formula; space group; case; theory; remark; ¹⁷O isotropic hyperfine coupling constant [MHz]; A_dip(¹⁷O) (A∥ = A_iso + 2A_dip) [MHz]
monoclinic HfO₂; P2₁/c; Y–N defect pair (Y_{Hf}–N_{O}), charge -1, spin 1/2, on the O site with 4 Hf at a mean 2.20 Å, about C1 symmetry, nucleus: O with 3 Hf at 2.13 to 2.19 Å and 1 Y at 2.24 Å, 2.73 Å from the atom with the most spin; r²SCAN on HSE06 geometries; "this charge is never the stable one; in a test radical the isotropic part was over 25% off the all-electron value"; -7.59; -4.26